DFT results

Formula  Space group  Theory  Result
Cu<sub>2</sub>ScZn  Fm-3m, No. 225  r2SCAN meta-GGA  lattice constant a 6.138 Å; density 6.820 g/cc; mean nearest-neighbour distance 2.658 Å
InLa<sub>2</sub>Ni<sub>4</sub>Si<sub>3</sub>  P-4m2, No. 115  MACE-MPA-0 (machine-learned potential)  shear modulus (VRH average) 40.32 GPa; Hill-averaged Young's modulus 106.4 GPa; elastic stiffness coefficient c<sub>11</sub> 155.7 GPa; elastic stiffness coefficient c<sub>12</sub> 49.25 GPa; elastic stiffness coefficient c<sub>13</sub> 83.53 GPa; elastic stiffness coefficient c<sub>33</sub> 145.4 GPa
CaMgAuSi2  I-4m2  r2SCAN+rVV10  theoretical E<sub>gap</sub> 0.00 eV
Co<sub>4</sub>MoTi<sub>3</sub>  R-3m, No. 166  EAM (force field)  compression modulus 138 GPa